DFT results

crystal, symmetry, method, result
AgTaP2O6(P2O7), P212121, r²SCAN, n_a 1.733; refractive index n_b (E ∥ b) 1.751; refractive index n_c (E ∥ c) 1.732
BaTe3, P-421m, r2SCAN and r2SCAN+rVV10, ordinary refractive index 3.251; refractive index n_c (E ∥ c) 3.554
Al2Mg2CaN4, Cm, r²SCAN, "refractive index n_b (E ∥ b) 2.163; refractive index n_c (E ∥ c) 2.170; RI for light linearly polarised in the direction θ = 46° (from z), φ = 0° (from x) 2.216"
Ba5HfN4F2, Amm2, r²SCAN, n_a 2.309; refractive index n_b (E ∥ b) 2.378; refractive index n_c (E ∥ c) 2.281
ordered Mg0.5Cd0.5Se, P3m1, r²SCAN, ordinary refractive index 2.271; refractive index n_c (E ∥ c) 2.273
potassium zinc chloride, Pna2_1, r2SCAN and r2SCAN+rVV10, n_a 1.602; refractive index n_b (E ∥ b) 1.574; refractive index n_c (E ∥ c) 1.592
Bi3AlO6, Cmc21, r²SCAN, n_a 2.385; refractive index n_b (E ∥ b) 2.344; refractive index n_c (E ∥ c) 2.345
InBiS3, Ama2, r2SCAN and r2SCAN+rVV10, n_a 3.047; refractive index n_b (E ∥ b) 2.518; refractive index n_c (E ∥ c) 2.906
AlBa2SbSe5, Cmc2_1, r2SCAN and r2SCAN+rVV10, n_a 2.844; refractive index n_b (E ∥ b) 2.585; refractive index n_c (E ∥ c) 2.525
TiZr2Pb3O9, Cm, r²SCAN, "RI for light linearly polarised in the direction θ = 70° (from z), φ = 180° (from x) 2.308; RI for light linearly polarised in the direction θ = 20° (from z), φ = 0° (from x) 2.402; refractive index n_b (E ∥ b) 2.417"
wurtzite GeSi, P63mc, r²SCAN, ordinary refractive index 3.503; refractive index n_c (E ∥ c) 3.643
VCu3Te3S, R3m, r²SCAN, ordinary refractive index 3.128; refractive index n_c (E ∥ c) 2.977
SnSr3Se4, Pmm2, r2SCAN and r2SCAN+rVV10, n_a 2.937; refractive index n_b (E ∥ b) 2.474; refractive index n_c (E ∥ c) 2.790